DFT results

When the reaction C2H4(g) → C2H4* (addition to dangling bonds; one C atom bonds to each site) at neighbouring atoms of two dimers in one row (bare Ge and bare Ge) on clean (001) surface of silicon with 2×1 periodicity (2.36 nm² cell) is calculated with RPBE//r²SCAN+rVV10 (remark: not checked against measurements), the adsorption energy before reaction (negative if bound) is -0.06 eV.

We ran transition-state theory on optB88-vdW//r²SCAN+rVV10 on butanethiol adsorbed on clean Ru(0001) (1.01 nm² cell, gas at 10 Pa) (remark: not checked against measurements) and found that its log10 of the equilibrium fractional coverage by the intact molecule, ignoring reactions (250 °C) is 0.0.

When an In atom (neighbours O at 2.07, 2.08, 2.12, 2.20 and 2.21 Å; nearest metal Zn at 2.89 Å; 4.27 Å from the defect) at interstitial H (charge 0; as H on metal; nearest metals Zn at 1.7 Å, Zn at 1.7 Å, In at 2.8 Å, Zn at 3.0 Å and In at 3.0 Å) in amorphous In-Zn-O with In:Zn = 1:5 is calculated with r²SCAN (remark: a learned potential made the glass; the structure isn't a minimum in HSE06; this method's Ga and In couplings were 30 to 70% too small in two measured radicals; the isotropic part lacks core polarization; this form is never the stable one in HSE06), the isotropic ¹¹⁵In hyperfine coupling is -37.8 MHz, the principal ¹¹⁵In hyperfine value (smallest in size) is -34.6 MHz, the principal ¹¹⁵In hyperfine value (middle in size) is -38.6 MHz and the principal ¹¹⁵In hyperfine value (largest in size) is -40.2 MHz.

When the mean line of the regular O atoms 3 to 5.5 Å from the metal in the monoclinic HfO2(010) in a stack of monoclinic HfO2(010) between W(110) electrodes with 5.6 more O per nm² is calculated with PBEsol ΔSCF on r²SCAN geometries (remark: one small model of the interface; the oxide's binding energies are probably too high), the core-level O 1s binding energy (from the Fermi level, calibrated to one measured line) is 531.15 eV.

When the reaction TiCpCl3* + Si* → TiCpCl2* + SiCl* on Si-terminated C54-TiSi2(111) is calculated with harmonic transition-state theory on rev-vdW-DF2 (remark: this method missed its lab check on barriers; the surface itself rearranges; the barrier may be too low, as DFT didn't follow the whole path; DFT didn't follow the whole path; the saddle is mainly another motion than the bond's breaking), the log10 of the forward rate constant in s⁻¹ (200 °C, per site at unit coverages) is 6.4, the log10 of the forward rate constant in s⁻¹ (300 °C, per site at unit coverages) is 7.3, the log10 of the forward rate constant in s⁻¹ (400 °C, per site at unit coverages) is 7.9 and the log10 of the backward rate constant in s⁻¹ (300 °C, per site at unit coverages) is 4.6.

We ran optB88-vdW//rev-vdW-DF2 on CH3N(CH3)CH2CH(O)N(CH3)CH3 adsorbed on Co(0001) (remark: the same calculation in rev-vdW-DF2 missed its lab check) and found that its formation energy (against CH4(g), NH3(g), H2O(g) and H2(g)) is 4.35 eV.

We ran HSE06 on r²SCAN geometries on an O atom (bonded to 3 In and 1 Zn; 3.07 Å from the defect) (the 3rd highest in coupling of 3 such) at interstitial H (charge -1; as a hydroxyl; nearest metals Zn at 2.3 Å, Zn at 2.5 Å, In at 2.6 Å, In at 2.6 Å and In at 2.9 Å) in amorphous In-Ga-Zn-O (In:Ga:Zn = 3:1:2) (remark: such values missed their lab check; a learned potential made the glass; it may ionize in a larger cell; metals trap two of the electrons, and in HSE06 such forms are almost never as stable as charge +1) and found that its quadrupole coupling C_Q of ¹⁷O is -2.39 MHz.

We ran ωB97M(2)//PBE0-D3(BJ) on the gas-phase reaction Al(CH3CH(CH2)CH3)2Cp → Al(CH3CH(CH2)CH3)(CH3)Cp + CH3CHCH2 (remark: the same calculation in ωB97M-V missed its lab check on main-group barriers; a bond opens before this saddle, over an unknown barrier) and found that its activation enthalpy at 298 K (one step) is 185.0 kJ/mol.

When OH⁻ loss from Sr(OH)$_2$⁻ to form Sr(OH) in the gas phase is calculated with ωB97M-V//ωB97X-D3(BJ) (remark: not checked against measurements), the dissociation energy at 0 K is 3.10 eV.

When CHF3 adsorbed on bare cubic TaN(100), distorted (coverage 0.65 per nm², intact) is calculated with r²SCAN+rVV10 (remark: the thin slab distorts; the surface is metastable, as it has a lower form), the net Bader charge on the adsorbate is -0.04 e and the work function change on adsorption is -0.13 eV.

When a 4-layer stack of WSe2 in AbA BcB AbA BaB stacking (sites lettered from the bottom, anions in capitals) is calculated with rev-vdW-DF2 (remark: not checked against measurements), the mean electrostatic potential at layer 2's atoms minus layer 1's (from the bottom) is -40.9 mV, the mean electrostatic potential at layer 3's atoms minus layer 2's (from the bottom) is 50.7 mV and the mean electrostatic potential at layer 4's atoms minus layer 3's (from the bottom) is -9.2 mV.

When a C atom (in C9H15Pt; bonded to H, 2 C and Pt; one of 2 alike) of the adsorbed product of the step Pt(MeCp)Me3 → C9H15Pt* + H* (Pt(MeCp)Me3 dissociates at a C-H bond of the ring's methyl) on bare Ir(111) (coverage 0.98 per nm²) is calculated with RPBE ΔSCF on r²SCAN+rVV10 geometries (remark: its lab check passed, but had no case like this; the product may have lower forms), the core-level C 1s binding energy (from the Fermi level, calibrated to one measured line) is 284.68 eV.

When the reactant complex for WCl$_5$ + Si(OOH)(OSiH$_3$)$_3$ → W(OOSi(OSiH$_3$)$_3$)Cl$_4$ + HCl in the gas phase (doublet; second reactant: a molecular model of a hydroperoxide; surface modeled: silica) is calculated with r²SCAN-D4//ωB97X-D3(BJ) (remark: not checked against measurements; strong spin-orbit coupling is left out), the enthalpy at 298 K relative to the separated reactants is -81.7 kJ/mol.

We ran PBE0-D3(BJ)//ωB97X-D3(BJ) on the gas-phase dissociation ZrCpBr3 → ZrBr3 + Cp (remark: not checked against measurements) and found that its bond dissociation energy at 0 K is 4.21 eV.

We ran HSE06 on r²SCAN geometries on an O atom (bonded to 1 In and 2 Ga at 1.83 to 2.16 Å) (the higher in coupling of 2 such) in amorphous InGaZnO4 (cooled at 3 K/ps) (defect-free, quenched sample 1) (remark: such values missed their lab check; a learned potential made the glass) and found that its quadrupole coupling C_Q of ¹⁷O is 4.59 MHz.

When *SiClI$_2$ → *SiI$_2$ + *Cl on TaSi$_2$(10$\bar{1}$2) (Si-terminated) is calculated with r²SCAN+rVV10//rev-vdW-DF2 (remark: the same calculation in rev-vdW-DF2 missed its lab check), the activation barrier from the adsorbed reactant is 0.37 eV.